Simulation summary

When a surface Pd atom (bonded to 9 Pd, and to Mo of the adsorbate; level with the adsorbate-free surface's top heavy atom) beside the adsorbed product of the step MoO2Cl2 → MoO2Cl* + Cl* on bare Pd(111) (coverage 0.95 per nm²) is calculated with r2SCAN+rVV10 (remark: the product may have lower forms), the length of the shortest palladium–palladium bond is 2.71 Å, the Pd-Pd bond length (max) is 2.84 Å and the distance from surface Pd to the bonded Mo atom of the adsorbate is 2.46 Å.